Simulation summary

- (2×1)-reconstructed Si(100) surface with each dimer atom capped by a single F, etch step (*Si)2(*SiF)SiF → the surface without it + SiF2(g) (SiF2 leaving, with its neighbour's F; biaxially strained by +2%), cell area 1.23 nm²: r2SCAN+rVV10 (remark: for the first to leave a perfect terrace) zero-point contribution to the reaction energy, to separated products -0.13 eV